{"formula": "orthorhombic ordered AuBr₀.₂₅Cl₀.₇₅", "sg": "Pmm2", "case": "gap: HSE06, wavelength: 589, thickness: 500", "xc": "r2SCAN+D4 with independent particles and HSE06's gap", "electronic contribution to the relative permittivity at the independent-particle level": 5.13}